With HSE06, we obtain for an O atom (bonded to 3 Al at 1.77 to 1.97 Å; 2.3 Å from the defect's centre; 5.2 Å into the amorphous Al2O3 from the interface) at an O vacancy (charge +2; 6.7 Å into the amorphous Al2O3 from the interface) in a stack of Al2O3 on Si(001) (remark: one small model of the interface; includes a wider rearrangement of the stack; atoms move off their sites) an IAO partial charge on O in the ground state of -0.90 e.

With RPBE//rev-vdW-DF2, we obtain for NH* → H* + N* on Al/Ru-terminated RuAl(110) (remark: not checked against measurements) a Δ_rE for separately adsorbed species of -0.17 eV.

Calculations on the complex formed by substitutional Al on the Hf site and substitutional S on the O site (AlHf–SO) in baddeleyite-type HfO2 (charge +3, at a 3-fold site of O, C1 symmetry, local vibrational mode: the 2nd highest of 2, mainly a stretch of O-S) with r2SCAN (remark: may lie within the host's longitudinal optical band) yield a squared amplitude of the normalised mass-weighted eigenvector on one O atom at a distance of 1.60 Å from the defect S of 0.62 and a fraction of the mode's kinetic energy localized on the defect's S atom of 0.26.

Calculations on W interstitial in a-Mo2C (starting positions at the largest voids, after relaxation, mean over sites) with r2SCAN (remark: not checked against measurements; a learned potential made the glass) yield a heat of solution relative to bulk W of 1.40 eV.